Calculations on monoclinic Au3Ag8 (space group C2/m) with r2SCAN meta-GGA yield a magnetic moment of 0.0 μB/atom. With r2SCAN meta-GGA, we obtain for Gd3Tl7 (space group Cmmm) a magnetic moment of 0.0 μB/atom. With r2SCAN+rVV10, we obtain for tetragonal TaScGe (space group P4/nmm) a magnetic moment of 0.2 μB/atom. Calculations on tetragonal InSc3S6 (space group I41/amd) with r2SCAN+rVV10 yield a magnetic moment of 0.0 μB/atom. With r2SCAN meta-GGA, we obtain for trigonal TiS2 (space group P-3m1) a magnetic moment of 0.0 μB/atom. Calculations on Zn3MnS4 (space group P3m1) with r2SCAN+U yield a magnetic moment of 0.0 μB/atom. With r2SCAN meta-GGA, we obtain for SrGa2(SeO3)4 (space group P-1) a magnetic moment of 0.0 μB/atom. With r2SCAN meta-GGA, we obtain for orthorhombic IrMo5Ta6 (space group Immm) a magnetic moment of 0.0 μB/atom. With r2SCAN meta-GGA, we obtain for orthorhombic Ni3La4O10 (space group Cmce) (remark: the magnetic order is undecided) a magnetic moment of 0.2 μB/atom. Calculations on rhombohedral ScBi3Se6 (space group R-3) with r2SCAN+rVV10 yield a magnetic moment of 0.0 μB/atom. With PBE0, we obtain for rhombohedral BaHfB2O6 (space group R-3c) a magnetic moment of 0.0 μB/atom. With r2SCAN meta-GGA, we obtain for monoclinic ZnPa5 (space group C2/m) a magnetic moment of 0.0 μB/atom. Calculations on tetragonal Au4Cu2Ca (space group I4/mmm) with r2SCAN meta-GGA yield a magnetic moment of 0.0 μB/atom. Calculations on orthorhombic Hg3Te2S (space group Imm2) with r2SCAN+rVV10 yield a magnetic moment of 0.0 μB/atom. With r2SCAN+rVV10, we obtain for tetragonal ZnCdGe2As4 (space group I-4) a magnetic moment of 0.0 μB/atom. With r2SCAN+rVV10, we obtain for rhombohedral In2S (space group R-3m) a magnetic moment of 0.0 μB/atom.